RbSnCl2I (space group P-1), (110) surface, 9.2 Å film by GGA-PBEsol => surface energy per unit area 0.1 J/m^2